Simulation summary

We ran harmonic transition-state theory on rev-vdW-DF2 on the reaction Co(EtCp)2* → Co(cyclo[C(CHCH3)CHCHCHCH])(EtCp)* + H* on Si-terminated CoSi2(111) precovered with 4.7 I per nm² (A = 1.49 nm²) (remark: this method missed its lab check on clean surfaces' barriers; includes a transfer of charge that depends on the cell, and is probably overstated; may be too fast, as any rise to the separated fragments isn't counted) and found that its log10 of the forward rate coefficient in s⁻¹ at 200 °C is 2.8, its log10 of the forward rate coefficient in s⁻¹ at 300 °C is 4.6 and its log10 of the forward rate coefficient in s⁻¹ at 400 °C is 5.8.
We ran harmonic transition-state theory on optB88-vdW//rev-vdW-DF2 on the elementary step COH* → OH* + C* on NiAl(100) with Al termination (remark: the same calculation in rev-vdW-DF2 missed its lab check on barriers; the saddle has no imaginary mode on a rigid slab) and found that its log10 of the forward rate coefficient in s⁻¹ at 200 °C is 8.4, its log10 of the forward rate coefficient in s⁻¹ at 300 °C is 9.0, its log10 of the forward rate coefficient in s⁻¹ at 400 °C is 9.5 and its 300 °C reverse rate constant per site at unit coverages, log10(k/s⁻¹) is -13.4.